DFT results

[r²SCAN] Nb3Tc4Ga2 (space group I4/mmm): net magnetic moment = 0.00 μB per atom